crystal; symmetry; case; theory; tensile surface stress averaged over directions [N/m]
Ti₂In₂N; R3̄m, rhombohedral; (101̄4)-oriented surface, outermost layer TiIn, subsurface N; DFT-r2SCAN; 1.8
Ni₂Ga₃; P3̄m1, trigonal; (0001)-oriented surface, outermost layer Ga, subsurface Ni; DFT-r2SCAN; 2.4
SnS; Cmc2₁, orthorhombic; (130)-oriented surface, outermost layer S, subsurface Sn; r²SCAN+rVV10; 0.5
Sc₃P₂; Pnma, orthorhombic; (100)-oriented surface, outermost layer Sc, subsurface P and Sc; DFT-r2SCAN; 1.1
hexagonal close-packed Ni; -; (0001)-oriented surface, outermost layer Ni, subsurface Ni; DFT-r2SCAN; 1.9
ZrVP; Pnma, orthorhombic; (001)-oriented surface, outermost layer Zr, subsurface P; DFT-r2SCAN; 2.4
Pd₂ZrGa; Fm3̄m, cubic; (110)-oriented surface, outermost layer Pd₂ZrGa, subsurface Pd₂ZrGa; DFT-r2SCAN; 3.1
MnP-type RhSb; -; (001)-oriented surface, outermost layer Sb, subsurface Rh; DFT-r2SCAN; 1.9
M-YTaO₄; C2/c, monoclinic; (111̄)-oriented surface, outermost layer O, subsurface Y; DFT-r2SCAN; 1.8
ZrCoSn; P6̄2m, hexagonal; (101̄0)-oriented surface, outermost layer a half-occupied layer of ZrCoSn, subsurface Sn; DFT-r2SCAN; 1.6
Sc₄Rh₂Pd; R3̄m, rhombohedral; (101̄1)-oriented surface, outermost layer Sc, subsurface Rh, Sc and Pd; DFT-r2SCAN; 0.4
UReC2; Pnma; (111) surface, ending in C (out of UC) over U, Re, C, Re, U (out of UC) and 4 C; DFT-r2SCAN; 2.2
YAg₂CuF₈; P1̄, triclinic; (011)-oriented surface, outermost layer a half-occupied layer of Cu, subsurface F; DFT-r2SCAN; 1.3
DyCuGe; P6₃mc, hexagonal; (101̄0)-oriented surface, outermost layer CuGe, subsurface 2 Dy; DFT-r2SCAN; 0.8
o-MoRuP; -; (001)-oriented surface, outermost layer Mo, subsurface P; DFT-r2SCAN; 0.4
Ca5Au2; C2/c; (110) surface, ending in Ca over Au; DFT-r2SCAN; 0.3